DFT-r2SCAN gives Ag2 Ca1 Si2 in I4/mmm an electronic density of states near the Fermi level (within about 0.2 eV) of 0.268 states/eV per atom.

DFT (LDA) gives Al1 Fe1 Re1 Ru1 in F-43m (on the lattice of MnRuFeAl) an electronic density of states near the Fermi level (within about 0.2 eV) of 1.023 states/eV per atom, a mean carrier speed at the Fermi energy of 2.245 10⁵ m/s, a DOS spin polarization near E<sub>F</sub> of 60.21 % and a maximum site-projected spin moment of 1.007 Bohr magnetons.